## ZrRuSi [No. 189]
DFT-r2SCAN results
root-mean-square Fermi velocity: 4.91 10⁵ m/s
plasma frequency along a: 2.12 eV
plasma frequency along b: 2.12 eV
plasma frequency along c: 6.36 eV

## Sr2AuN [No. 63]
DFT-r2SCAN results
root-mean-square Fermi velocity: 3.07 10⁵ m/s
plasma frequency along a: 1.08 eV
plasma frequency along b: 0.40 eV
plasma frequency along c: 0.88 eV

## KPd2Pb [No. 194]
DFT-r2SCAN results
root-mean-square Fermi velocity: 7.22 10⁵ m/s
plasma frequency along a: 5.24 eV
plasma frequency along b: 5.24 eV
plasma frequency along c: 1.46 eV

## Mg2Ni2Ga [No. 15]
DFT-r2SCAN results
root-mean-square Fermi velocity: 5.29 10⁵ m/s
plasma frequency along a: 3.19 eV
plasma frequency along b: 3.12 eV
plasma frequency along c: 5.23 eV